Calculated properties

Calculations on phosphorus at the oxygen position (next to 2 Ca and 2 Sn) in perovskite CaO3Sn (1 out of 24) with r²SCAN+D3(BJ) yield a ΔE_sub of 7.13 eV.
With BEEF-vdW, we obtain for half-Heusler BiHoPd a calculated band gap of 0.00 eV.